Relaxed structures from a DFT study of Mg on Hf's site in HfO2 (Pca21)

They can include metastable forms and reference structures, such as a clean host or a free molecule. Learned potentials proposed many of the starting structures, and made any amorphous part.

A periodic cell (Hf47MgO96, charge -2), relaxed in HSE06:
144
Lattice="-5.2461 -10.0602 5.0588 -5.2461 5.0301 -10.1176 5.2461 -5.0301 -10.1176" pbc="T T T"
Hf -0.169 -1.173 -17.705
O -1.413 -4.84 -16.441
O -1.406 0.189 -16.441
O -0.702 -2.164 -15.888
Hf -2.442 -6.213 -15.168
Hf 0.176 -3.855 -15.175
Hf -2.444 -1.174 -15.169
O -3.837 -5.215 -13.92
O -1.214 -4.835 -13.911
O -3.812 -0.18 -13.907
O -1.201 0.19 -13.913
O -4.535 -7.898 -13.364
O -4.53 -2.859 -13.373
O 0.697 -2.861 -13.353
O -1.913 -2.166 -13.362
O -1.933 -7.17 -13.336
Hf -2.752 -8.925 -12.656
Hf -5.415 -6.208 -12.652
Hf -0.174 -6.206 -12.636
Hf -2.789 -3.858 -12.649
Hf 2.448 -3.852 -12.635
Hf -0.162 -1.157 -12.633
Hf -2.782 1.187 -12.632
O -4.027 -10.251 -11.387
O -1.415 -9.85 -11.353
O -4.028 -5.218 -11.396
O 1.21 -5.212 -11.377
O -1.41 -4.834 -11.376
O 3.83 -4.843 -11.376
O -4.024 -0.191 -11.378
O -1.419 0.177 -11.385
O -3.326 -7.889 -10.828
O -5.948 -7.2 -10.843
O -0.696 -7.195 -10.826
O -3.329 -2.857 -10.847
O 1.917 -2.864 -10.814
O -5.953 -2.163 -10.84
O -0.701 -2.173 -10.832
O -3.337 2.175 -10.837
Hf 0.168 -8.943 -10.169
Hf -2.42 -11.231 -10.124
Hf -5.06 -8.885 -10.122
Hf -2.447 -6.215 -10.118
Hf 2.786 -6.212 -10.114
Hf -5.08 -3.856 -10.133
Hf 0.164 -3.858 -10.106
Hf -2.449 -1.169 -10.112
Hf -5.07 1.173 -10.113
O -3.841 -5.214 -8.873
O 1.407 -5.224 -8.85
O -6.464 -4.837 -8.869
O -3.835 -0.185 -8.852
O -6.474 0.186 -8.858
O -1.208 0.165 -8.855
O -3.838 -10.249 -8.849
O -1.213 -9.865 -8.839
O -1.212 -4.85 -8.85
O 4.022 -4.84 -8.85
O -4.534 -7.888 -8.318
O 0.702 -7.903 -8.308
O -7.161 -7.202 -8.331
O -1.924 -7.194 -8.297
O 3.319 -7.197 -8.299
O -4.547 -2.857 -8.325
O 0.7 -2.874 -8.293
O -7.178 -2.165 -8.295
O -1.914 -2.183 -8.311
O -4.568 2.154 -8.292
O -1.946 -12.206 -8.245
Hf -0.178 -11.24 -7.586
Hf -2.797 -8.891 -7.584
Hf 2.441 -8.893 -7.595
Hf -5.421 -6.2 -7.602
Hf -0.169 -6.222 -7.587
Hf -8.039 -3.862 -7.578
Hf -2.806 -3.859 -7.583
Hf 2.452 -3.86 -7.586
Hf -5.426 -1.181 -7.578
Hf -0.17 -1.174 -7.581
Hf -2.78 1.197 -7.587
O -4.037 -5.226 -6.351
O 1.214 -10.252 -6.328
O -4.03 -10.236 -6.309
O -1.404 -9.868 -6.321
O -9.284 -5.211 -6.319
O 1.218 -5.223 -6.322
O -6.645 -4.856 -6.346
O -1.409 -4.836 -6.322
O -4.046 -0.19 -6.317
O -1.415 0.179 -6.324
O -0.698 -12.225 -5.758
O -3.312 -7.884 -5.783
O 1.927 -7.894 -5.777
O -5.954 -7.214 -5.82
O -0.686 -7.199 -5.779
O -8.567 -2.866 -5.762
O 1.924 -2.861 -5.78
O -3.336 -2.844 -5.808
O -5.95 -2.174 -5.766
O -0.702 -2.171 -5.77
O -3.337 2.172 -5.775
Hf -2.452 -11.227 -5.054
Hf 0.17 -8.89 -5.059
Hf 0.177 -3.856 -5.054
Hf -2.462 -1.182 -5.054
Hf 0.175 -13.921 -5.048
Hf -5.058 -8.833 -4.993
Hf -7.654 -6.206 -5.006
Hf -2.456 -6.189 -5.046
Hf -5.085 -3.899 -5.018
O -3.748 -5.115 -3.875
O -3.832 -10.279 -3.783
O -1.213 -9.872 -3.801
O -9.111 -5.242 -3.79
O -1.166 -4.852 -3.793
O -6.522 -4.781 -3.822
O -3.837 -0.181 -3.791
O -1.22 0.194 -3.784
O -4.507 -7.897 -3.259
O -7.176 -7.237 -3.282
O -1.918 -12.234 -3.244
O -1.897 -7.189 -3.243
O 0.707 -2.859 -3.244
O -4.544 -2.837 -3.242
O -1.915 -2.172 -3.25
Hf -2.833 -8.851 -2.529
Hf -0.155 -6.201 -2.526
Hf -2.806 -3.882 -2.528
Hf -0.17 -1.171 -2.521
Mg -5.45 -6.284 -2.413
O -4.034 -10.255 -1.263
O -1.4 -9.873 -1.275
O -3.991 -5.23 -1.284
O -1.382 -4.828 -1.27
O -3.312 -7.917 -0.683
O -3.337 -2.855 -0.716
O -0.707 -2.164 -0.707
O -5.972 -7.217 -0.589
Hf -2.453 -11.22 -0.012
Hf -5.083 -8.875 0.014
Hf -2.473 -6.187 -0.028
O -3.833 -10.262 1.273
O -3.851 -5.233 1.259
O -4.553 -7.912 1.851

A periodic cell (Hf47MgO96, charge -1, net moment 1 μB), relaxed in HSE06:
144
Lattice="-5.2461 -10.0602 5.0588 -5.2461 5.0301 -10.1176 5.2461 -5.0301 -10.1176" pbc="T T T"
Hf -0.192 -1.147 -17.705
O -1.379 0.187 -16.452
O -1.412 -4.853 -16.442
O -0.717 -2.181 -15.899
Hf -2.455 -6.209 -15.172
Hf 0.165 -3.852 -15.183
Hf -2.453 -1.133 -15.213
O -3.817 -5.216 -13.891
O -1.209 -4.84 -13.912
O -3.837 -0.201 -13.89
O -1.226 0.198 -13.912
O -4.616 -7.88 -13.365
O -1.933 -7.2 -13.364
O 0.703 -2.855 -13.389
O -1.92 -2.159 -13.367
O -4.55 -2.877 -13.342
Hf 2.445 -3.863 -12.663
Hf -0.183 -1.18 -12.65
Hf -2.788 -8.888 -12.636
Hf -5.364 -6.166 -12.601
Hf -0.168 -6.192 -12.637
Hf -2.771 -3.836 -12.636
Hf -2.8 1.173 -12.639
O -4.014 -10.254 -11.392
O -1.407 -9.867 -11.388
O -4.021 -5.2 -11.366
O 1.223 -5.204 -11.399
O -1.408 -4.852 -11.383
O 3.836 -4.832 -11.409
O -4.03 -0.188 -11.37
O -1.402 0.195 -11.382
O -3.343 -7.878 -10.853
O 1.916 -2.841 -10.882
O -5.936 -7.167 -10.809
O -0.707 -7.203 -10.836
O -3.327 -2.856 -10.823
O -5.953 -2.17 -10.828
O -0.708 -2.175 -10.845
O -3.313 2.162 -10.813
Hf -2.455 -11.231 -10.117
Hf -5.108 -8.902 -10.15
Hf 0.18 -8.877 -10.104
Hf -2.444 -6.2 -10.11
Hf 2.783 -6.165 -10.077
Hf -5.079 -3.846 -10.098
Hf 0.22 -3.85 -10.063
Hf -2.439 -1.172 -10.11
Hf -5.075 1.188 -10.107
O -3.847 -10.243 -8.866
O -1.218 -9.875 -8.862
O 1.347 -5.284 -8.87
O 4.102 -4.925 -8.926
O -6.457 0.182 -8.852
O -1.19 0.178 -8.855
O -3.843 -5.221 -8.848
O -6.461 -4.831 -8.842
O -1.235 -4.82 -8.849
O -3.83 -0.189 -8.848
O -1.919 -12.222 -8.302
O -4.551 -7.892 -8.308
O 0.686 -7.923 -8.276
O -7.172 -7.182 -8.264
O -1.913 -7.194 -8.316
O 3.319 -7.219 -8.296
O -4.542 -2.861 -8.3
O 0.733 -2.825 -8.332
O -7.165 -2.174 -8.301
O -1.925 -2.165 -8.297
O -4.535 2.179 -8.308
Hf -0.169 -11.233 -7.588
Hf -2.803 -8.868 -7.608
Hf 2.446 -8.884 -7.571
Hf -5.413 -6.204 -7.584
Hf -0.138 -6.176 -7.592
Hf -8.042 -3.864 -7.582
Hf -2.788 -3.862 -7.583
Hf -5.416 -1.172 -7.584
Hf -0.151 -1.207 -7.585
Hf -2.792 1.175 -7.587
Mg 2.357 -3.918 -7.448
O 1.205 -10.26 -6.306
O -4.029 -10.247 -6.332
O -1.414 -9.866 -6.341
O 1.2 -5.257 -6.282
O -9.273 -5.237 -6.326
O -4.026 -5.221 -6.318
O -6.65 -4.839 -6.315
O -1.404 -4.845 -6.326
O -4.033 -0.188 -6.329
O -1.409 0.197 -6.325
O -0.718 -12.23 -5.758
O -3.324 -7.892 -5.783
O 1.923 -7.906 -5.756
O -5.936 -7.195 -5.761
O -0.708 -7.212 -5.765
O -8.571 -2.865 -5.776
O -3.33 -2.863 -5.774
O -5.947 -2.17 -5.769
O -0.714 -2.173 -5.782
O -3.323 2.165 -5.775
O 1.901 -2.851 -5.664
Hf 0.158 -13.946 -5.069
Hf -2.468 -11.215 -5.126
Hf -5.07 -8.883 -5.055
Hf -2.436 -6.203 -5.056
Hf 0.199 -3.858 -5.057
Hf -2.45 -1.171 -5.068
Hf 0.175 -8.879 -5.043
Hf -7.691 -6.202 -5.05
Hf -5.068 -3.857 -5.049
O -3.787 -10.261 -3.796
O -1.204 -9.931 -3.794
O -9.047 -5.188 -3.797
O -3.827 -5.22 -3.785
O -6.443 -4.846 -3.788
O -1.213 -4.848 -3.789
O -3.844 -0.195 -3.805
O -1.221 0.187 -3.807
O -1.909 -12.343 -3.263
O -1.907 -7.215 -3.251
O -1.928 -2.168 -3.258
O -4.534 -7.899 -3.245
O -7.152 -7.2 -3.241
O -4.548 -2.863 -3.236
O 0.685 -2.882 -3.198
Hf -2.785 -8.888 -2.52
Hf -5.406 -6.204 -2.522
Hf -0.163 -6.195 -2.524
Hf -2.789 -3.848 -2.513
Hf -0.185 -1.183 -2.523
O -4.029 -10.249 -1.27
O -1.406 -9.875 -1.271
O -4.03 -5.219 -1.254
O -1.41 -4.851 -1.263
O -3.327 -7.892 -0.716
O -5.946 -7.195 -0.712
O -3.326 -2.859 -0.702
O -0.714 -2.18 -0.733
Hf -2.46 -11.258 0.02
Hf -5.078 -8.896 -0.003
Hf -2.451 -6.203 0.009
O -3.848 -10.25 1.266
O -3.838 -5.231 1.276
O -4.547 -7.896 1.818

A periodic cell (Hf47MgO96), relaxed in HSE06:
144
Lattice="-5.2461 -10.0602 5.0588 -5.2461 5.0301 -10.1176 5.2461 -5.0301 -10.1176" pbc="T T T"
Hf -0.152 -1.116 -17.749
O -1.414 -4.84 -16.431
O -1.382 0.212 -16.443
O -0.698 -2.151 -15.894
Hf -2.486 -6.246 -15.187
Hf 0.151 -3.856 -15.166
Hf -2.447 -1.185 -15.18
O -3.905 -5.31 -13.862
O -1.253 -4.86 -13.894
O -3.839 -0.206 -13.913
O -1.222 0.194 -13.919
O -1.943 -7.273 -13.408
O 0.686 -2.87 -13.359
O -1.928 -2.17 -13.362
O -4.553 -2.89 -13.349
Hf -2.621 -9.055 -12.713
Hf -0.195 -6.22 -12.647
Hf -2.813 -3.853 -12.648
Hf 2.449 -3.887 -12.644
Hf -0.166 -1.18 -12.644
Hf -2.812 1.168 -12.63
Hf -5.502 -6.052 -12.507
O -4.286 -7.833 -12.24
O -3.97 -10.272 -11.372
O -1.373 -9.89 -11.357
O 1.17 -5.224 -11.385
O 3.78 -4.924 -11.447
O -1.408 -4.81 -11.374
O -4.037 -0.195 -11.383
O -1.401 0.183 -11.397
O -4.02 -5.176 -11.311
O -3.438 -7.798 -11.065
O -0.795 -7.227 -10.844
O 1.925 -2.879 -10.827
O -3.32 -2.845 -10.826
O -5.948 -2.158 -10.819
O -0.694 -2.152 -10.833
O -3.315 2.125 -10.806
O -5.974 -7.112 -10.655
Hf -2.453 -11.267 -10.094
Hf -5.139 -8.92 -10.127
Hf 0.182 -8.889 -10.084
Hf 2.811 -6.188 -10.109
Hf -2.41 -6.07 -10.072
Hf 0.197 -3.831 -10.122
Hf -2.45 -1.158 -10.112
Hf -5.078 1.17 -10.105
Hf -5.078 -3.806 -10.042
O -3.852 -10.226 -8.872
O 1.394 -5.225 -8.859
O -1.208 -4.825 -8.854
O 4.027 -4.822 -8.87
O -1.213 0.204 -8.864
O -1.219 -9.884 -8.832
O -3.816 -5.18 -8.811
O -6.46 -4.836 -8.823
O -3.837 -0.183 -8.844
O -6.461 0.201 -8.841
O -4.511 -7.87 -8.369
O -1.915 -7.204 -8.356
O -1.941 -12.241 -8.297
O 0.708 -7.883 -8.291
O 3.338 -7.189 -8.289
O -4.524 -2.835 -8.275
O 0.765 -2.843 -8.316
O -7.159 -2.175 -8.301
O -1.894 -2.169 -8.315
O -4.53 2.206 -8.32
O -7.193 -7.185 -8.236
Hf -2.789 -8.894 -7.585
Hf 2.462 -8.88 -7.575
Hf -5.419 -6.211 -7.579
Hf -0.159 -6.204 -7.578
Hf 2.481 -3.879 -7.618
Hf -5.431 -1.154 -7.569
Hf -0.158 -1.162 -7.598
Hf -2.797 1.189 -7.582
Hf -0.182 -11.282 -7.523
Hf -8.076 -3.852 -7.519
Hf -2.781 -3.826 -7.546
O -9.225 -5.317 -6.363
O -4.016 -10.257 -6.344
O 1.212 -10.232 -6.31
O -1.41 -9.856 -6.299
O -4.022 -5.219 -6.31
O 1.243 -5.226 -6.335
O -6.634 -4.829 -6.3
O -1.393 -4.847 -6.327
O -4.036 -0.183 -6.32
O -1.4 0.185 -6.343
O -0.723 -12.236 -5.783
O -3.333 -7.88 -5.798
O -5.956 -7.211 -5.781
O -0.702 -7.205 -5.785
O -8.607 -2.854 -5.772
O -3.324 -2.858 -5.763
O 1.939 -2.869 -5.775
O -5.948 -2.165 -5.773
O -0.701 -2.178 -5.797
O 1.915 -7.9 -5.745
O -3.329 2.14 -5.749
Mg 0.095 -14.028 -5.235
Hf -2.382 -11.278 -5.052
Hf -5.071 -8.907 -5.084
Hf 0.158 -8.897 -5.054
Hf -7.733 -6.202 -5.086
Hf -2.449 -6.199 -5.052
Hf -5.064 -3.854 -5.063
Hf 0.187 -3.852 -5.057
Hf -2.445 -1.159 -5.057
O -3.836 -10.269 -3.801
O -1.256 -9.831 -3.772
O -3.814 -5.218 -3.78
O -9.082 -5.11 -3.807
O -6.399 -4.904 -3.807
O -1.202 -4.845 -3.798
O -3.86 -0.208 -3.794
O -1.227 0.191 -3.82
O -4.541 -7.907 -3.276
O 0.708 -2.863 -3.257
O -1.922 -2.185 -3.275
O -1.757 -12.257 -3.2
O -7.181 -7.169 -3.211
O -1.921 -7.195 -3.248
O -4.562 -2.874 -3.232
Hf -2.82 -8.879 -2.545
Hf -5.374 -6.247 -2.512
Hf -0.178 -6.203 -2.524
Hf -2.791 -3.847 -2.514
Hf -0.174 -1.164 -2.515
O -4.023 -10.248 -1.269
O -1.417 -4.852 -1.262
O -1.417 -9.832 -1.237
O -4.034 -5.217 -1.247
O -3.343 -7.87 -0.751
O -5.957 -7.215 -0.721
O -3.355 -2.845 -0.714
O -0.713 -2.2 -0.723
Hf -5.071 -8.894 0.002
Hf -2.463 -6.206 0.022
Hf -2.486 -11.24 0.066
O -3.863 -10.224 1.264
O -3.823 -5.198 1.276
O -4.54 -7.879 1.786

A periodic cell (Hf47MgO96, charge +1, net moment 1 μB), relaxed in HSE06:
144
Lattice="-5.2461 -10.0602 5.0588 -5.2461 5.0301 -10.1176 5.2461 -5.0301 -10.1176" pbc="T T T"
Hf -0.191 -1.221 -17.679
O -1.364 -4.761 -16.46
O -1.405 0.187 -16.429
O -0.695 -2.165 -15.868
Mg -2.499 -6.057 -15.224
Hf 0.119 -3.911 -15.159
Hf -2.452 -1.176 -15.164
O -3.914 -5.136 -13.913
O -1.226 -5.013 -13.866
O -3.834 -0.176 -13.914
O -1.217 0.178 -13.894
O -2.854 -7.425 -13.629
O -4.269 -7.713 -13.455
O -4.529 -2.81 -13.371
O -1.893 -2.217 -13.39
O 0.702 -2.888 -13.335
Hf -2.794 -3.886 -12.666
Hf -0.053 -6.109 -12.582
Hf -5.429 -6.043 -12.647
Hf 2.47 -3.842 -12.635
Hf -0.169 -1.188 -12.64
Hf -2.794 1.17 -12.642
Hf -2.759 -9.111 -12.493
O -4.043 -10.29 -11.364
O -4.006 -5.218 -11.362
O 3.835 -4.853 -11.361
O -1.385 -4.843 -11.361
O -4.037 -0.183 -11.381
O -1.414 0.186 -11.377
O -1.388 -9.976 -11.316
O 1.235 -5.188 -11.347
O -0.814 -7.293 -11.023
O -5.932 -7.2 -10.88
O -5.942 -2.152 -10.857
O -3.341 -7.933 -10.823
O -3.313 -2.86 -10.838
O 1.949 -2.853 -10.824
O -0.692 -2.153 -10.819
O -3.34 2.18 -10.844
Hf -2.455 -11.32 -10.052
Hf -5.093 -8.878 -10.089
Hf 0.164 -8.884 -10.112
Hf -2.456 -6.213 -10.113
Hf 2.795 -6.231 -10.084
Hf -5.047 -3.809 -10.092
Hf 0.176 -3.817 -10.075
Hf -2.461 -1.17 -10.102
Hf -5.079 1.155 -10.105
O -6.438 -4.856 -8.858
O -1.189 -4.861 -8.851
O -6.474 0.174 -8.865
O -3.837 -10.262 -8.846
O -1.207 -9.873 -8.837
O -3.822 -5.218 -8.845
O 1.444 -5.19 -8.843
O 4.073 -4.824 -8.828
O -3.837 -0.183 -8.844
O -1.216 0.197 -8.846
O 0.723 -7.85 -8.379
O -7.151 -2.2 -8.38
O -1.903 -12.237 -8.283
O -4.54 -7.891 -8.301
O -7.151 -7.214 -8.327
O -1.896 -7.223 -8.348
O 3.332 -7.2 -8.304
O -4.531 -2.847 -8.299
O 0.754 -2.83 -8.299
O -1.895 -2.183 -8.309
O -4.534 2.167 -8.309
Hf -8.004 -3.885 -7.669
Hf -0.133 -11.207 -7.59
Hf -2.785 -8.896 -7.586
Hf 2.457 -8.914 -7.568
Hf -5.409 -6.213 -7.573
Hf -0.159 -6.205 -7.573
Hf -2.799 -3.852 -7.575
Hf 2.477 -3.843 -7.572
Hf -0.17 -1.16 -7.583
Hf -2.804 1.157 -7.57
Hf -5.479 -1.182 -7.526
O 1.17 -10.165 -6.38
O -4.03 -10.254 -6.327
O -1.422 -9.9 -6.319
O -9.287 -5.204 -6.334
O -4.054 -5.209 -6.324
O 1.216 -5.199 -6.328
O -6.708 -4.85 -6.31
O -1.417 -4.835 -6.328
O -4.029 -0.222 -6.3
O -1.401 0.182 -6.318
O -8.649 -2.753 -5.922
O -0.638 -12.258 -5.797
O -3.34 -7.885 -5.789
O 1.899 -7.848 -5.808
O -5.964 -7.199 -5.764
O -0.73 -7.19 -5.796
O -3.346 -2.862 -5.761
O 1.928 -2.852 -5.784
O -6.058 -2.22 -5.81
O -0.706 -2.168 -5.774
O -3.352 2.13 -5.753
Hf 0.121 -13.995 -5.112
Hf -2.438 -11.227 -5.054
Hf -5.077 -8.903 -5.072
Hf 0.185 -8.87 -5.063
Hf -2.469 -6.191 -5.061
Hf 0.167 -3.858 -5.063
Hf -5.124 -3.822 -5.077
Hf -2.452 -1.177 -5.059
Hf -7.708 -6.224 -5.04
O -3.832 -10.263 -3.801
O -1.263 -9.812 -3.8
O -9.108 -5.197 -3.787
O -3.86 -5.208 -3.793
O -1.228 -4.824 -3.809
O -3.807 -0.176 -3.773
O -1.199 0.179 -3.778
O -6.471 -4.827 -3.747
O -1.764 -12.264 -3.284
O -4.548 -7.904 -3.262
O 0.7 -2.864 -3.252
O -4.667 -2.82 -3.277
O -7.181 -7.185 -3.219
O -1.938 -7.168 -3.244
O -1.947 -2.166 -3.236
Hf -2.807 -8.863 -2.537
Hf -5.398 -6.234 -2.52
Hf -0.175 -6.185 -2.54
Hf -2.825 -3.86 -2.546
Hf -0.177 -1.205 -2.527
O -4.013 -10.251 -1.274
O -1.385 -9.844 -1.273
O -4.044 -5.2 -1.272
O -1.43 -4.809 -1.282
O -3.38 -2.811 -0.772
O -3.336 -7.886 -0.73
O -5.949 -7.245 -0.705
O -0.707 -2.168 -0.702
Hf -2.425 -11.249 -0.011
Hf -5.065 -8.913 0.006
Hf -2.444 -6.197 -0.021
O -3.819 -10.271 1.249
O -3.836 -5.219 1.237
O -4.521 -7.902 1.827

A periodic cell (Hf47MgO96), relaxed in HSE06:
144
Lattice="-5.2461 -10.0602 5.0588 -5.2461 5.0301 -10.1176 5.2461 -5.0301 -10.1176" pbc="T T T"
Hf -0.192 -1.198 -17.696
O -1.373 -4.778 -16.461
O -1.402 0.19 -16.427
O -0.701 -2.171 -15.88
Mg -2.541 -6.186 -15.268
Hf 0.103 -3.918 -15.163
Hf -2.448 -1.178 -15.166
O -3.936 -5.141 -13.922
O -1.234 -5.025 -13.87
O -3.832 -0.179 -13.913
O -1.215 0.171 -13.893
O -2.838 -7.362 -13.523
O -4.253 -7.703 -13.422
O -4.531 -2.813 -13.37
O -1.894 -2.227 -13.395
O 0.692 -2.895 -13.338
Hf -2.8 -3.903 -12.681
Hf -0.056 -6.11 -12.586
Hf -5.443 -6.039 -12.645
Hf 2.469 -3.846 -12.636
Hf -0.171 -1.195 -12.64
Hf -2.794 1.169 -12.64
Hf -2.755 -9.112 -12.494
O -4.045 -10.287 -11.362
O -4.006 -5.223 -11.364
O 1.239 -5.19 -11.351
O -1.384 -4.843 -11.364
O 3.856 -4.839 -11.38
O -4.042 -0.187 -11.381
O -1.418 0.176 -11.381
O -1.387 -9.97 -11.31
O -0.806 -7.288 -11.012
O -5.93 -7.193 -10.87
O -5.941 -2.152 -10.851
O -3.333 -7.946 -10.794
O -3.312 -2.865 -10.845
O 1.92 -2.853 -10.831
O -0.697 -2.154 -10.817
O -3.328 2.161 -10.832
Hf -2.453 -11.321 -10.051
Hf -5.092 -8.87 -10.083
Hf 0.17 -8.884 -10.098
Hf -2.453 -6.217 -10.115
Hf 2.819 -6.207 -10.09
Hf -5.053 -3.817 -10.088
Hf 0.176 -3.819 -10.078
Hf -2.467 -1.176 -10.105
Hf -5.08 1.16 -10.107
O -6.424 -4.862 -8.859
O -1.189 -4.864 -8.852
O -6.468 0.183 -8.868
O -1.221 0.199 -8.852
O -3.836 -10.265 -8.844
O -1.193 -9.89 -8.826
O -3.814 -5.219 -8.846
O 1.446 -5.188 -8.846
O 4.08 -4.804 -8.834
O -3.836 -0.182 -8.843
O 0.721 -7.848 -8.368
O -7.153 -2.188 -8.374
O -1.916 -12.239 -8.283
O -4.543 -7.895 -8.293
O -7.152 -7.22 -8.322
O -1.893 -7.224 -8.345
O 3.333 -7.192 -8.309
O -4.523 -2.845 -8.306
O 0.751 -2.834 -8.296
O -1.892 -2.183 -8.311
O -4.536 2.176 -8.313
Hf -0.126 -11.234 -7.559
Hf -2.783 -8.896 -7.588
Hf 2.462 -8.911 -7.562
Hf -5.415 -6.201 -7.576
Hf -0.153 -6.2 -7.572
Hf -2.793 -3.854 -7.578
Hf -8.049 -3.815 -7.568
Hf 2.488 -3.84 -7.576
Hf -0.169 -1.156 -7.586
Hf -2.807 1.167 -7.572
Hf -5.472 -1.179 -7.533
O 1.161 -10.153 -6.381
O -4.034 -10.254 -6.329
O -1.43 -9.879 -6.314
O -9.283 -5.272 -6.329
O -4.041 -5.213 -6.326
O 1.224 -5.195 -6.329
O -6.677 -4.871 -6.314
O -1.408 -4.828 -6.33
O -4.029 -0.215 -6.303
O -1.407 0.175 -6.332
O -8.691 -2.844 -5.923
O -0.728 -12.235 -5.784
O -3.336 -7.885 -5.786
O 1.896 -7.843 -5.807
O -5.965 -7.208 -5.766
O -0.726 -7.178 -5.793
O -3.332 -2.869 -5.763
O 1.937 -2.847 -5.774
O -6.013 -2.22 -5.825
O -0.699 -2.163 -5.771
O -3.357 2.13 -5.751
Hf 0.209 -13.932 -5.151
Hf -2.447 -11.228 -5.062
Hf -5.081 -8.903 -5.076
Hf 0.178 -8.872 -5.067
Hf -2.465 -6.187 -5.062
Hf 0.176 -3.852 -5.063
Hf -5.121 -3.826 -5.084
Hf -2.454 -1.175 -5.065
Hf -7.708 -6.22 -5.05
O -3.849 -10.261 -3.797
O -1.277 -9.805 -3.8
O -9.099 -5.193 -3.782
O -3.855 -5.204 -3.79
O -1.223 -4.821 -3.81
O -3.813 -0.18 -3.777
O -1.209 0.18 -3.796
O -6.471 -4.822 -3.747
O -1.784 -12.245 -3.266
O -4.551 -7.898 -3.272
O -4.671 -2.821 -3.275
O -7.182 -7.179 -3.221
O -1.937 -7.167 -3.248
O 0.701 -2.866 -3.247
O -1.952 -2.166 -3.242
Hf -2.813 -8.862 -2.545
Hf -5.399 -6.232 -2.519
Hf -0.177 -6.188 -2.54
Hf -2.825 -3.853 -2.538
Hf -0.176 -1.193 -2.54
O -4.007 -10.252 -1.272
O -1.388 -9.835 -1.272
O -4.049 -5.194 -1.268
O -1.435 -4.815 -1.283
O -3.34 -7.871 -0.759
O -3.375 -2.803 -0.764
O -5.964 -7.253 -0.73
O -0.711 -2.176 -0.715
Hf -2.43 -11.226 0.013
Hf -5.06 -8.909 -0.001
Hf -2.448 -6.198 -0.016
O -3.822 -5.207 1.242
O -3.825 -10.253 1.267
O -4.549 -7.881 1.746
